Simulation summary

ordered CoGa₀.₈Al₀.₂ (#123)
functional: PBEsol
C33: 264.9 GPa
C44: 128.6 GPa
Poisson's ratio (Voigt–Reuss–Hill average): 0.313
longitudinal wave speed cL in a polycrystal: 5.992 km/s
isotropic aggregate VS: 3.123 km/s
Debye temperature (elastic): 462.2 K